| formula | space group | case | functional | result | expt. |
|---|---|---|---|---|---|
| BaSrAs2 | P63/mmc | - | r2SCAN+rVV10 | computed Kane energy of the transition across the least direct gap 0.86 eV; computed height of the onset of absorption above the band gap 0.31 eV | - |
| orthorhombic SrCd₄Al | No. 65 | wavelength: 532, thickness: 10 | PBEsol | chroma C* 1; share of sunlight that a flat surface absorbs 29 %; transmittance of daylight through a film 10 nm thick 18 %; width of the hyperbolic range of photon energy 0.00 eV; contrast of the reflectance between polarisations at 532 nm 10 points | - |
| trigonal MgPdPtSn₂ | No. 156 | - | r2SCAN | volume 19.8 Å³/atom | - |
| trigonal CuZr₃Te₆ | No. 162 | without spin polarization | r2SCAN | density 6.55 g/cm³; cohesive energy 4.36 eV/atom; states at Fermi level 0.348 per eV per atom | - |
| SrCu | P63/mmc | - | r2SCAN | density 4.02 g/cm³; energy above competing phases -29 meV/atom; cohesive energy 2.92 eV/atom; states at Fermi level 0.51 per eV per atom | - |
| trigonal CaZnAsI | No. 164 | - | rev-vdW-DF2 | computed least direct gap 0.58 eV | - |
| monoclinic cesium dititanate (Cs₂Ti₂O₅) | No. 12 | - | HSE06 | computed band gap 5.27 eV | - |
| monoclinic Zn₇BeSi₄O₁₆ | No. 3 | - | r2SCAN | net magnetic moment 0.00 μB/atom | - |
| rock-salt lanthanum monoselenide | - | - | r2SCAN+rVV10 | formation energy -2.27 eV/atom | formation enthalpy -398.5 kJ/mol, or -2.065 eV/atom (298.15 K, derived from measured atomisation enthalpy, Knudsen effusion mass spectrometry) |
| rhombohedral TiRh₅Ir₄ | No. 166 | - | r2SCAN | energy above competing phases 6 meV/atom; states at Fermi level 0.74 per eV per atom | - |
| Cs₂NaSbCl₆ double perovskite | - | - | r2SCAN+rVV10 | density 3.40 g/cm³; energy above competing phases -4 meV/atom; cohesive energy 3.20 eV/atom | - |
| hexagonal Li₄CuCl₅ | No. 186 | - | r2SCAN+rVV10 | mean electron effective mass 0.55 m_e | - |